Simulation summary

Compound	Symmetry	Case	Theory	Ionization energy [eV]
CsNb(PO4)2	C2/m	(101) face, outermost layer O, subsurface O and 2 O, from the bulk band edges	DFT (r2SCAN)	7.94
Sr2MnMoO6	P21/c	(010) face, outermost layer O, subsurface O, from the bulk band edges	hybrid DFT (HSE06)	5.73